Simulation summary

We ran r²SCAN+rVV10 on wurtzite Al0.75Sc0.25N alloyed with B at 8.33% of the cation sites (relaxed lattice parameters and positions (zero stress), one Al32Sc12B4N48 SQS, no configurational averaging) and found that its crystal density is 3.322 g cm⁻³, its effective polar phonon frequency normal to the c axis is 605 cm⁻¹ and its effective polar phonon frequency for E ∥ c is 534 cm⁻¹.
When randomly placed interstitial O atoms in RhAl (Pm-3m) (6.1 per 100 lattice sites) is calculated with PBEsol, the crystal density is 7.92 g cm⁻³ and the volumetric strain with respect to the ideal crystal with an equal number of sites (error bar of at least 0.5 percentage points) is 5.4 %.
When randomly placed Si atoms on Ir sites in Ir (Fm-3m) (c = 2.9/100 per lattice site) is calculated with PBEsol, the crystal density is 22.2 g cm⁻³ and the volumetric strain with respect to the ideal crystal with an equal number of sites (error bar of at least 0.5 percentage points) is -0.4 %.
When wurtzite GaN alloyed with B at 8.33% of the cation sites (relaxed lattice parameters and positions (zero stress), one Ga44B4N48 SQS, no configurational averaging) is calculated with r²SCAN+rVV10, the crystal density is 6.077 g cm⁻³, the effective polar phonon frequency normal to the c axis is 570 cm⁻¹ and the effective polar phonon frequency for E ∥ c is 538 cm⁻¹.